Computed values

Task: estimate the RPBE result for the (100) surface of PdNiGe [P4/nmm] (5.5 Å film).
Answer: calculated band gap 0.00 eV

Q: What does DFT-LDA give for ZnNi2O4 spinel?
A: The calculated band gap is 0.00 eV.